DFT results

rhombohedral In4NAs2Sb (space group R3m), point defect N_{As}⁰ (site 1 of 2), 32-atom supercell, referenced to the pure elements
functional: DFT (r2SCAN)
formation enthalpy: 1.57 eV

tetragonal Ba2PdAu3Ga4 (space group P-4m2), point defect Va_{Ba}⁰, 30-atom supercell, referenced to the pure elements
functional: r2SCAN+SOC
remark: doubtful: it includes the strain energy of another functional's geometry
formation enthalpy: 3.48 eV

trigonal Pb2CdSeTe2 (space group P3m1), point defect Cd_{Te}⁰ (next to 6 Pb), 24-atom supercell, referenced to the pure elements
functional: DFT (PBEsol)
formation enthalpy: 2.01 eV

tetragonal Ca2Pt4AuSn3 (space group P-4m2), point defect Ca_{Sn}⁰ (5-fold site), 30-atom supercell, referenced to the pure elements
functional: r2SCAN+rVV10
formation enthalpy: 0.70 eV

trigonal PtPd2Te6 (space group P-3m1), point defect O_{i}⁰, 36-atom supercell, referenced to the pure elements
functional: DFT (r2SCAN)
formation enthalpy: -0.16 eV

LaScNi2Sn2 (space group C2/m), neutral C interstitial, 24-atom cell, from the pure elements
functional: rMS-RPBEl
remark: doubtful: it includes the strain energy of another functional's geometry
formation enthalpy: 1.67 eV

trigonal Sc5AlN6 (space group P-3m1), point defect Va_{N}⁰ (site 3 of 3), 48-atom supercell, referenced to the pure elements
functional: r2SCAN+D3(BJ)-ATM
formation enthalpy: 4.24 eV

orthorhombic Yb5Ag3 (space group Fmmm), point defect Va_{Yb}⁰ (site 3 of 3), Yb-rich environment, 32 atoms per supercell
functional: hybrid DFT (HSE06)
remark: doubtful: it includes the strain energy of another functional's geometry
formation enthalpy: 0.97 eV

hexagonal calcium nitride chloride (space group P63/mmc), point defect Cl_{N}⁰, 32-atom supercell, referenced to the pure elements
functional: DFT-LDA
remark: doubtful: it includes the strain energy of another functional's geometry
formation enthalpy: 0.99 eV

La2InSi2 (space group P4/mbm), neutral La-on-In antisite, 30-atom cell, from the pure elements
functional: optB86b-vdW
remark: doubtful: it includes the strain energy of another functional's geometry
formation enthalpy: 0.13 eV

Ge4Si5C3 (space group P3m1), neutral Ge-on-C antisite (site 2 of 3), 36-atom cell, from the pure elements
functional: DFT-LDA
remark: doubtful: it includes the strain energy of another functional's geometry
formation enthalpy: -1.40 eV

InAl5P6 (space group C222), neutral P vacancy (next to 4 Al), 24-atom cell, from the pure elements
functional: SevenNet-l3i5+D3(BJ) (machine-learned potential)
formation enthalpy: 4.26 eV

In4TeS3 (space group Pm), neutral Te vacancy, 32-atom cell, from the pure elements
functional: DFT (r2SCAN)
formation enthalpy: 1.44 eV

hexagonal Ta4B3Sn (space group P63/mmc), point defect Sn_{Ta}⁰ (6-fold site), 48-atom supercell, referenced to the pure elements
functional: r2SCAN+SOC
formation enthalpy: 6.36 eV

trigonal Zr6SiSb2 (space group P31m), point defect Si_{Sb}⁰, 27-atom supercell, referenced to the pure elements
functional: DFT (PBEsol)
formation enthalpy: 0.03 eV

tetragonal SrSc2In3 (space group P4/mmm), point defect Sc_{In}⁰ (13-fold site), 24-atom supercell, referenced to the pure elements
functional: PET-MAD-S 1.6 (machine-learned potential)
formation enthalpy: 1.44 eV

cubic Ba2UZnO6 (space group Fm-3m), point defect U_{Ba}⁰, 40-atom supercell, referenced to the pure elements
functional: MACE-MPA-0+D3(BJ) (machine-learned potential)
formation enthalpy: 1.15 eV

trigonal La2Pd6Sn (space group P-3), point defect Pd_{i}⁰, 27-atom supercell, referenced to the pure elements
functional: r2SCAN+SOC
remark: doubtful: it includes the strain energy of another functional's geometry
formation enthalpy: 0.94 eV

cubic TiWMn4 (space group F-43m), point defect Va_{Ti}⁰, 24-atom supercell, referenced to the pure elements
functional: r2SCAN+SOC
remark: doubtful: it includes the strain energy of another functional's geometry
formation enthalpy: 3.80 eV

In2Al5As5Sb2 (space group Cm), neutral Sb vacancy (site 2 of 2), 42-atom cell, from the pure elements
functional: PET-OMat-S (machine-learned potential)
formation enthalpy: 2.61 eV

Zr4TiN5 (space group I4/m), neutral Zr vacancy, 30-atom cell, from the pure elements
functional: DFT (r2SCAN)
remark: doubtful
formation enthalpy: 2.49 eV

cubic ZrRuFeSn (space group F-43m), point defect Fe_{Sn}⁰, 32-atom supercell, referenced to the pure elements
functional: DFT (r2SCAN)
remark: doubtful: the cells may be in different spin or electronic states, so their differences needn't come from the stated change
formation enthalpy: 0.71 eV

monoclinic Ni5Cu3In4 (space group P2/m), point defect Va_{Cu}⁰ (next to 4 In and 8 Ni), 24-atom supercell, referenced to the pure elements
functional: DFT (PBEsol)
formation enthalpy: 1.19 eV

Si7GeSn6 (space group Imm2), neutral Sn vacancy (site 5 of 6), 28-atom cell, from the pure elements
functional: MS1
remark: doubtful: it includes the strain energy of another functional's geometry
formation enthalpy: 1.53 eV

rhombohedral Ca4Mg3 (space group R-3), point defect Ca_{i}⁰, Ca-rich environment, 28 atoms per supercell
functional: DFT-LDA
remark: doubtful: it includes the strain energy of another functional's geometry
formation enthalpy: 0.95 eV

monoclinic Ag6Zn6Sn (space group C2/m), point defect Va_{Ag}⁰ (site 3 of 3), 26-atom supercell, referenced to the pure elements
functional: PET-OMat-S (machine-learned potential)
formation enthalpy: 0.63 eV

vacancy-ordered double perovskite cesium tellurium bromide, point defect Va_{Te}⁰, 36-atom supercell, referenced to the pure elements
functional: hybrid DFT (HSE06)
remark: doubtful: it includes the strain energy of another functional's geometry
formation enthalpy: 3.75 eV

MgZn6O7 (space group R3), neutral O vacancy (site 2 of 3), 28-atom cell, from the pure elements
functional: hybrid DFT (HSE06)
remark: doubtful: it includes the strain energy of another functional's geometry
formation enthalpy: 4.41 eV

tetragonal MgFeRh4Al2 (space group P4/mmm), point defect Va_{Fe}⁰, 32-atom supercell, referenced to the pure elements
functional: MACE-MPA-0 (machine-learned potential)
formation enthalpy: 1.43 eV

CsB3H8 (space group Cmcm), neutral B vacancy (5-fold site), 72-atom cell, from the pure elements
functional: MS0
remark: doubtful: it includes the strain energy of another functional's geometry
formation enthalpy: 2.46 eV

Hf2TaSSe5, point defect Va_{Hf}⁰ (next to 2 S and 4 Se) in a sheet, 27-atom supercell, referenced to the pure elements
functional: BEEF-vdW
remark: doubtful: it includes the strain energy of another functional's geometry
formation enthalpy: 4.76 eV

tetragonal MgPt2Al (space group P4/mmm), point defect Pt_{Al}⁰, 32-atom supercell, referenced to the pure elements
functional: r2SCAN+SOC
formation enthalpy: 2.05 eV